{"formula": "HfO₂", "sg": "No. 29", "case": "nitrogen-on-oxygen substitution paired with a fluorine-on-oxygen substitution, +1 charge state, spin-1/2, at O sites with 3 and 3 Hf neighbors at average distances of 2.10 and 2.10 Å respectively, near-C1 symmetry", "xc": "DD-PBE0 on HSE06 geometries", "remark": "the electron may be partly the host's own", "net spin on all the F atoms [electrons]": 0.00, "net spin on all the Hf atoms [electrons]": -0.01, "net spin on all the N atoms [electrons]": 0.84, "net spin on all the O atoms [electrons]": 0.18}
{"formula": "cubic Y₂O₃", "sg": "No. 206", "case": "zirconium-on-yttrium substitution paired with a fluorine-on-oxygen substitution, q = -1, S = 1/2, 6-fold coordinated Y site with a mean O–Y distance of 2.28 Å, approximate C1 symmetry", "xc": "HSE", "net spin on all the F atoms [electrons]": 0.00, "net spin on all the O atoms [electrons]": 0.37, "net spin on all the Y atoms [electrons]": 0.62, "net spin on all the Zr atoms [electrons]": 0.00}
{"formula": "bixbyite In2O3", "sg": "Ia-3", "case": "Mo on In's site next to interstitial F, charge +1, spin 1/2, on the In site with 6 O at a mean 2.19 Å, about C1 symmetry", "xc": "PBEsol on HSE06 geometries", "net spin on all the F atoms [electrons]": 0.02, "net spin on all the In atoms [electrons]": 0.07, "net spin on all the Mo atoms [electrons]": 0.72, "net spin on all the O atoms [electrons]": 0.19}
{"formula": "HfZrO₄", "sg": "No. 7", "case": "yttrium-on-hafnium substitution paired with a fluorine-on-oxygen substitution, polar orthorhombic phase, alternating Hf/Zr (001) layers, charge state +1, S = 1/2, O site coordinated by 2 Hf and 1 Zr (average distance 2.11 Å), approximately C1 symmetry", "xc": "DD-PBE0 on HSE06 geometries", "remark": "a lower, rearranged state exists", "net spin on all the F atoms [electrons]": 0.00, "net spin on all the Hf atoms [electrons]": -0.01, "net spin on all the O atoms [electrons]": 1.04, "net spin on all the Y atoms [electrons]": 0.00, "net spin on all the Zr atoms [electrons]": -0.03}
{"formula": "rutile SnO₂", "sg": "No. 136", "case": "zinc-on-tin substitution paired with a fluorine-on-oxygen substitution, net charge 0, electron spin 1/2, roughly Cs local symmetry", "xc": "DD-PBE0 on HSE06 geometries", "net spin on all the F atoms [electrons]": 0.00, "net spin on all the O atoms [electrons]": 1.02, "net spin on all the Sn atoms [electrons]": -0.01, "net spin on all the Zn atoms [electrons]": 0.00}
{"formula": "InGaZnO₄", "sg": "No. 10", "case": "fluorine interstitial paired with a lithium-on-zinc substitution, row-wise ordering of Ga and Zn, pseudo-C1 defect with charge q = -1 and electron spin S = 1/2", "xc": "r²SCAN on HSE06 geometries", "net spin on all the F atoms [electrons]": 0.07, "net spin on all the Ga atoms [electrons]": -0.01, "net spin on all the In atoms [electrons]": 0.00, "net spin on all the Li atoms [electrons]": 0.00, "net spin on all the O atoms [electrons]": 0.92, "net spin on all the Zn atoms [electrons]": 0.02}
{"formula": "rutile TiO₂", "case": "magnesium-on-titanium substitution paired with a fluorine-on-oxygen substitution, 0 charge state, S = 1/2, symmetry close to C1", "xc": "PBEsol on HSE06 geometries", "remark": "this charge is never the stable one", "net spin on all the F atoms [electrons]": 0.00, "net spin on all the Mg atoms [electrons]": 0.00, "net spin on all the O atoms [electrons]": 1.09, "net spin on all the Ti atoms [electrons]": -0.09}
{"formula": "monoclinic ZrO₂", "sg": "No. 14", "case": "fluorine interstitial paired with a germanium-on-zirconium substitution, 0 charge state, S = 1/2, symmetry close to C1", "xc": "r²SCAN on HSE06 geometries", "remark": "a lower, rearranged state exists", "net spin on all the F atoms [electrons]": 0.00, "net spin on all the Ge atoms [electrons]": 0.00, "net spin on all the O atoms [electrons]": 1.03, "net spin on all the Zr atoms [electrons]": -0.03}